Simulation summary

HSE run on beta-Si3N4 in P63/m, interstitial Si, charge +3, spin 1/2, about Cs symmetry, nucleus: N with 3 Si at 1.76 to 1.80 Å, 2.29 Å from the atom with the most spin (remark: the sign means little, as η is near 1) finished: ¹⁴N nuclear quadrupole coupling constant = 0.63 MHz, EFG asymmetry (V_xx − V_yy)/V_zz = 0.99
rev-vdW-DF2 on r²SCAN+rVV10 geometries run on one Se atom on defective freestanding ML h-BN (single V_N), the relaxed defect's two sides differ, and one is called the upper, where it lands from above finished: net spin magnetic moment μ_s = 1 μ_B
HSE run on cassiterite (tin dioxide), hydrogen interstitial adjacent to a gallium substitutional on tin (H_i–Ga_Sn), energetically preferred configuration in each charge state (remark: the supercell may bias an open shell's anisotropy; not checked against measurements) finished: Fermi level above E_V at which the stable charge state changes between +1 and 0, for a hydrostatic volume change of -1.5% = 0.243 eV, Fermi level above E_V at which the stable charge state changes between +1 and 0, for a hydrostatic volume change of +1.5% = 0.293 eV, defect level E(+1/0) − E_v, (001) biaxial strain of -2% = 0.263 eV, defect level E(+1/0) − E_v, (001) biaxial strain of +2% = 0.292 eV, thermodynamic transition level (+1/0) relative to the valence band maximum, uniaxial stress along [100] giving -1% strain, energetically preferred orientation = 0.267 eV, thermodynamic transition level (+1/0) relative to the valence band maximum, uniaxial stress along [100] giving +1% strain, energetically preferred orientation = 0.270 eV
GGA-PBEsol run on S substituting for Ni at the Σ9 (221)[1-10] symmetric tilt grain boundary in CsCl-type NiAl, one solute atom per 0.74 nm² (remark: not checked against measurements) finished: min E_seg vs. substitutional solute in bulk NiAl (E_seg < 0: segregation favored) = -1.06 eV
rev-vdW-DF2//r²SCAN+rVV10 run on H-terminated Si(001)-(2×1) under +3.0% biaxial strain, reaction GeH4(g) + H* → GeH3* + H2(g) (exchange with a surface group; the two bonds swap partners) at a surface Si atom, periodic surface cell, 2.51 nm² (remark: not checked against measurements) finished: E_ads before reaction (negative = bound) = -0.22 eV, energy of reaction between isolated reactants and isolated products = -0.31 eV, ΔE_rxn from the separated reactants to the adsorbed products, prior to desorption = -0.33 eV, E_des of the gaseous product = 0.02 eV
ωB97X-D3(BJ) run on gaseous InH(NH3)⁻, doublet, in loosely held pieces, anion of: amminehydridoindium finished: stockholder (Hirshfeld) charge on In = -0.66 e, Hirshfeld spin population on the In atom = 0.93
r²SCAN ΔSCF on r²SCAN+rVV10 geometries run on bare NiSi(010), in the setting Pnma, whose b is the shortest axis, surface Ni atom (bonded to 4 Si, and to Se of the adsorbate; 0.1 Å above the adsorbate-free surface's top heavy atom) beside reacted H2Se (split into Se (on Ni and Si) and 2 × H (on Si)), coverage 0.89 per nm² (remark: its lab check passed, but had no case like this; the thin slab distorts; the surface is metastable, as it has a lower form; other products may be lower) finished: ΔE_B(Ni 2p3/2) relative to the substrate line = -0.74 eV, Ni 2p3/2 CLS in the initial-state approximation, relative to the substrate peak = -0.68 eV, final-state (screening) contribution to the Ni 2p3/2 binding energy shift from the substrate line = -0.06 eV
CCSD(T)//ωB97X-D3(BJ) run on the gas-phase dissociative electron attachment e⁻ + AlH2(NEtMe) → AlH(NEtMe)⁻ + H (remark: not checked against measurements) finished: minimum energy thermochemically required for the reaction at 0 K = 2.53 eV
ωB97M-V/SMD//B3LYP-D4 run on HF2⁻-induced Si–N scission of Si(OSiH3)2(NH2)-NHSiH3 (SiON cluster model) in water, plus 3 explicit H2O, etchant conc. 1 M, proceeding associatively (remark: this method missed its lab check) finished: ΔE(IM3, adduct) relative to separated reactants = -88.4 kJ mol⁻¹, ΔE_elec of hydrogen-transfer TS4 relative to infinitely separated reactants = -68.8 kJ mol⁻¹, electronic energy of the adduct formed as the fourth intermediate, taking the reactants at infinite separation as zero = -78.5 kJ mol⁻¹, electronic energy of the fifth transition state (Si–N bond breaking) relative to the isolated reactants = -71.9 kJ mol⁻¹, electronic energy of the post-reaction complex with respect to the separated reactants = -131.3 kJ mol⁻¹
HSE06-D3(BJ)//r²SCAN+rVV10 run on amorphous HfO2 with 6.7 OH per 100 Å² of surface, inhibitor layer of pyridine (bound by pyridine → pyridine*), simulation cell cross-section 1.19 nm² (remark: r2SCAN+rVV10 missed its lab check on layers' densities and losses; one patch of a glass that a learned potential made; this layer may not form) finished: ΔE per molecule added, θ = 0 → 0.8 nm⁻² = -1.48 eV
rev-vdW-DF2 run on N/CoSi(100) adlayer system with atomic N on the mixed Co/Si termination, cell cross-section 1.17 nm^2 (remark: not checked against measurements; lies above a mixture of thinner and denser layers in rev-vdW-DF2) finished: E_f per adsorbate at 5.1 nm⁻² (average, referenced to N2(g)) = 0.11 eV
r²SCAN run on amorphous In2O3, O atom (bonded to 4 In; 3.14 Å from the defect) at an O vacancy holding one H (charge +1; as H on metal; the missing O was bonded to 3 In; nearest metals In at 2.0 Å, In at 2.2 Å, In at 2.5 Å, In at 3.2 Å and In at 3.7 Å) (remark: not checked against measurements; a learned potential made the glass; without the cell's charged background, about 0.2 eV higher per unit of positive charge; with the core hole its sign may differ) finished: O 1s XPS binding energy shift (initial-state approximation) referenced to the mean of all O sites in the defect-free film = 0.53 eV, initial-state O 1s core-level binding energy shift relative to the same atom in the defect-free structure = 0.00 eV
r²SCAN with HSE06 band edges run on α-niobium dioxide, hydrogen substitutional on oxygen (H_O), 16f Wyckoff site, 3 Nb neighbours, mean distance 2.04 Å (remark: a further charge may be stable; this method missed its lab check) finished: q_min (lowest stable charge state) = 0.00 e
r²SCAN run on orthorhombic Pca2_1 Hf0.5Zr0.5O2 with Y and Ce on 6.25% and 3.12% of the cation sites and compensating V_O on 1.56% of the O sites, zero stress, single Zr15Hf14Y2CeO63 SQS, single domain, axis 1 ∥ long axis, axis 3 ∥ P (fluorite reference) (remark: not checked against measurements) finished: elastic constant C44 = 82 GPa, elastic constant C55 = 76 GPa, elastic constant C66 = 109 GPa
optB88-vdW//rev-vdW-DF2 run on the reaction IrCp(CO)2(g) + 12 H2O(g) → Ir(s) + 7 CO2(g) + 29/2 H2(g) (remark: this method missed its lab check, putting depositions too far uphill) finished: E_elec(products) − E_elec(reactants) = 2.98 eV, ΔG_rxn (200 °C, each gas at 1 bar) = -3.58 eV, ΔG_rxn (300 °C, each gas at 1 bar) = -4.42 eV, ΔG_rxn (400 °C, each gas at 1 bar) = -5.31 eV
scalar-relativistic CCSD(T) run on two-atom system of uncharged F and Bi in free space, spin-polarized (unrestricted), lowest state found (remark: unlike r2SCAN's) finished: difference between the numbers of majority- and minority-spin electrons at 0.35 Å = 2